First-principles data

Compound; System; Theory; Remark; ΔE for removal of neutral HfBr to infinity (all atoms frozen) [eV]
a-HfO2, initially bare, with O swapped for 2 Br at 0.8 nm⁻²; recoil ejection of HfBr from the surface, kick along the outward normal to the entire HfBr group with the ligands it shares with neighbours, 5 Hf–O and 1 Br–Hf surface bonds, Hf 1.65 Å beneath the top atom, cell area 1.19 nm², 0 K; PBEsol on r2SCAN geometries; "not checked against measurements; a learned potential made the glass"; 20.59